According to rVV10, C18H10F3NO6S4 (space group P-1) (at 2 GPa) has an electron band mass of 5.82 m₀. According to r²SCAN, PbGe7SeTe7 (space group Cm) (-1.5% uniaxial strain along [100]) has a distance from lead to the furthest atom in its first coordination sphere of 3.372 Å and an average transverse strain of 0.275 %. At the r²SCAN level, KFr3Br4 (space group Cmmm) (+3% uniaxial strain along [010], other dimensions held) shows an elastic strain energy of 3.240 meV atom⁻¹ and an applied uniaxial stress (σ > 0 for tension) of 0.730 GPa. According to PET-OMat-S (machine-learned potential), PbRb2I4 (space group C2/m) (remark: without LO-TO splitting) has a highest phonon wavenumber at q = 0 (without LO–TO splitting) of 91 cm-1. According to HSE, Ni3Ag6Sn2Bi (space group P3m1) has a calculated E_gap of 0.0 eV. According to MACE-MPA-0 (machine-learned potential), Ag3Pd3CaSr2Ba3 (space group C2) (+2% biaxial strain in the (100) plane) has a V/N of 32 A^3/atom. At the MS2 level, In2ZnGeO6 (space group P-6m2) (remark: doubtful: it includes the strain energy of another functional's geometry) shows a formation energy from the elements of -1.6 eV/atom. At the LDA level, SnZnK2Se4 (space group I-42m) shows a calculated E_gap of 1.6 eV. At the rev-vdW-DF2 level, C5As4 (space group R3c) (at 2 GPa) shows a V/N of 13 A^3/atom. According to r²SCAN, Mg2ScSbO6 (space group R3) has an elastic stiffness coefficient c33 of 287.0 GPa, an elastic stiffness coefficient c44 of 104.4 GPa, a Poisson's ratio (Voigt–Reuss–Hill average) of 0.260, a polycrystalline longitudinal sound velocity of 8.079 km/s, an aggregate shear-wave velocity V_S of 4.601 km/s and a Debye temperature from elastic constants of 685.2 K. At the PBEsol+DMFT level, RhIrMn3Se8 (space group Cm) (at 2 GPa) (remark: not the ground state) shows a maximum PM-phase persistent d-shell moment of 3.919 μB and a largest equal-time local magnetic moment of any d shell of 4.028 μB. As measured, As2SSe2 (amorphous) at ambient pressure has an optical gap of 1.62 eV (298 K, photon energy where absorption coefficient is about 8 cm-1, optical transmission). According to CAM-B3LYP, As2SSe2 (space group C2/m) (at 0.5 GPa) has a calculated E_gap of 3.6 eV. According to rVV10, MoNbTi2Se8 (space group Cm) (+0.5% biaxial strain in the (100) plane) has a cell length a of 26.29 Å, a unit cell dimension b of 3.484 Å, a c lattice constant of 6.098 Å, a density ρ of 5.603 g/cm³, a mean nearest-neighbour distance of 2.598 Å and a shortest Ti–neighbor distance in the first coordination shell of 2.586 Å. According to HSE, HfPbS3 (space group Pnma) has a calculated minimum vertical band gap of 1.968 eV and a structural energy difference relative to the Pm-3m form of -197.3 meV atom⁻¹. At the r²SCAN level, TiZn2Ag4GeS8 (space group C2) (on the lattice of Ag4Zn2TiGeSe8) shows a mean nearest-neighbour distance of 2.417 Å and a mean S-site bond distance (CN = 4) of 2.544 Å. According to r²SCAN, Pt3V (space group P63/mmc) has a Poisson's ratio (Voigt–Reuss–Hill average) of 0.355, a polycrystalline longitudinal sound velocity of 4.551 km/s, an aggregate shear-wave velocity V_S of 2.160 km/s and a Debye temperature from elastic constants of 295.2 K.